Simulation summary

- amorphous In-Ga-Zn oxide (In:Ga:Zn = 5:1:6), O atom (bonded to 2 In and 2 Zn; 3.39 Å from the defect) at an O vacancy (charge 0; the missing O was bonded to 1 In and 2 Zn; nearest metals In at 1.3 Å, Zn at 1.7 Å, Zn at 2.7 Å, Zn at 2.8 Å and Zn at 3.2 Å): r2SCAN (remark: such values missed their lab check; a learned potential made the glass; includes a lasting rearrangement of the glass) oxygen-17 quadrupolar coupling C_Q -2.89 MHz, EFG asymmetry parameter η 0.54
- GaN(10-10), with one F on each top Ga and one H on each top N, surface Ga atom (bonded to 3 N, and to O of the adsorbate; 1.6 Å below the adsorbate-free surface's top heavy atom) beside reacted MoO2Cl2 (turned into Cl2FMoO2 (with F from the slab, on F and Ga)), coverage 1.01 per nm²: r²SCAN ΔSCF on r²SCAN+rVV10 geometries (remark: its lab check passed, but had no case like this; its calibration, in a metal, may not carry over; other products may be lower) EB(Ga 2p3/2) (adsorbate-free surface E_vac = 0, calibrated to one experimental line) 1123.84 eV
- free-standing 1H-WSe2 monolayer with one top-face Se monovacancy and a single Ar atom on the sheet: rev-vdW-DF2 on r²SCAN+rVV10 geometries (remark: r2SCAN+rVV10 missed its lab check on the few such cases measured; bonds of the sheet break open; new bonds form within the sheet; partly strain, at r2SCAN+rVV10's lattice constant) permeation transition-state energy relative to the gas phase 8.66 eV, permeation barrier measured from the upper-side physisorbed state 8.75 eV
- clean AlN(000-1) surface with aluminum adatoms in a (2×2) arrangement, reaction C3H8(g) → CH(CH3)2* + H* (dissociative adsorption; CH(CH3)2 goes to the Al adatom and H to the N rest atom) at an adatom and the nearest rest atom (bare Al and bare N), 1.00 nm² surface cell: ωB97M-V//r²SCAN+rVV10 (remark: r2SCAN+rVV10 missed its lab check on barriers) activation energy from the adsorbed state 1.26 eV, transition state energy with respect to the isolated reactants 0.54 eV, activation energy for the back reaction 2.99 eV
- reaction Ru(dmbd)(CO)3* → Ru(CH3C(CH2)C(CH2)CH2)(CO)3* + H* on Al-terminated RuAl(100) precovered with 1.2 dmbd per nm², 1.61 nm² cell, dmbd: 2,3-dimethylbutadiene: harmonic transition-state theory on rev-vdW-DF2 (remark: this method missed its lab check on clean surfaces' barriers; the barrier may be far too high, as the path may not begin at the reactant's lowest pose; may be too fast, as any rise to the separated fragments isn't counted) log10(kf/s⁻¹) at 200 °C -2.5, log10(kf/s⁻¹) at 300 °C 0.1, log10(kf/s⁻¹) at 400 °C 1.9
- otherwise clean InAs(001)-β2(2×4), reaction Cl* + H* → HCl(g) (recombinative desorption) at a threefold atom at the trench's edge and the dimer atom that it bears (In-Cl and As-H), 2.96 nm² cell: r²SCAN+rVV10 TS distance between the Cl and H atoms that become bonded 1.55 angstrom, d(As–H) at the TS (bond cleaved) 1.84 angstrom, d(In–Cl) at the TS (bond cleaved) 2.68 angstrom, lower limit of the transition-state imaginary frequency 505 cm^-1
- amorphous SiO2 with a surface OH density of 4.1 nm⁻², band of the scissor of CH2 bonded to C and N (mixed with the antisymmetric deformation of CH3 bonded to C; the higher in wavenumber of 2 such; one mode per cell) at the reacting site before the step O-H* + (O)2Hf(NEtMe)2* → (O)3Hf(NEtMe)* + HNEtMe (earlier: Hf(NEtMe)4 binds at O-H and loses NEtMe as HNEtMe, then the grafted group loses NEtMe as HNEtMe to another O-H), cell area 1.5 nm²: r²SCAN+rVV10 (remark: one small patch, and a learned potential made the glass) portion of the band attributable to the stated motion 44 %
- Si(SiH3)3-Cl + HF2⁻ (Si-Cl cleavage in water, cluster model of halogen-etched Si), 4 additional explicit water molecules, 1 M etchant, associative mechanism: LC-ωPBE-D3(BJ)/SMD//B3LYP-D4 (remark: this method missed its lab check; no saddle was found, so a constrained structure stands in for it) activation free energy from the separated reactants to the first transition state (Si–F bond formation) at 25 °C 29.4 kJ mol⁻¹, Gibbs free energy change ΔG on going from the separated reactants to the second TS (Si–Cl scission) at 25 °C -5.6 kJ mol⁻¹
- polar orthorhombic (Pca21) ZrO2, (101) film at -2% biaxial strain, uniform polarization reversal through the tetragonal structure: LDA (remark: the same calculation in r2SCAN+rVV10 missed its lab check; real films switch at far lower fields) homogeneous-switching coercive field from the path's steepest slope, forward 10.2 MV/cm, intrinsic switching field from the maximum slope of the energy path, backward 10.2 MV/cm
- SiF3–OSiH3 + H2O (aqueous Si–O cleavage, SiO2 cluster model), 1 further explicit water, in pure water, associative path: ωB97M-V/SMD//B3LYP-D4 (remark: this method missed its lab check) Gibbs free energy of the reactant complex relative to the separated reactants at 25 °C 17.5 kJ mol⁻¹, Gibbs free energy of the first intermediate (adduct) relative to the separated reactants at 25 °C 15.2 kJ mol⁻¹, G(TS2, 2 H transfers) − G(separated reactants) at 25 °C 53.3 kJ mol⁻¹, ΔG(IM2) relative to isolated reactants (adduct, T = 25 °C) 28.2 kJ mol⁻¹, Gibbs free energy change from the isolated reactants to transition state 3 (silicon–oxygen bond scission) at 25 °C 31.5 kJ mol⁻¹, G(product complex) − G(separated reactants) at 25 °C 24.8 kJ mol⁻¹
- rock-salt magnesia, F–N defect pair (F_O–N_O), charge +1, spin 1/2, about C2 symmetry, nucleus: N with 6 Mg at 2.10 to 2.17 Å, part of the defect and with the most spin: HSE06 a_iso(¹⁴N) 11.2 MHz, nitrogen-14 anisotropic hyperfine parameter (A∥ − a)/2 35.6 MHz, ¹⁴N nuclear quadrupole coupling constant 6.84 MHz, EFG asymmetry parameter η 0.02, integrated spin magnetization in the atom's Voronoi volume 0.785 electrons, s-projected spin magnetization within the atom's PAW sphere 0.015 electrons
- isolated Hf adatom on Al(111): r²SCAN+rVV10 closest Al separation at the energetically most favourable adsorption site 2.46 angstrom, zad − z_top(clean) at the lowest-energy site 1.72 angstrom, adatom local spin magnetic moment, magnitude, by Hirshfeld analysis at the energetically most favourable site 0.00 Bohr magnetons